Calculated properties

- an O vacancy with added F near the interface of monoclinic HfO2(001) on amorphous SiO2, 0.7 Å into the monoclinic HfO2 from interface 1: TASK (remark: one site in one model; a metastable level in HSE06; its rebonding leaves an atom further out short of a bond; the same calculation in HSE06 missed its lab check) transition level above valence band of monoclinic HfO2 (+1/0) 4.56 eV, transition level above valence band of monoclinic HfO2 (0/-1) 4.54 eV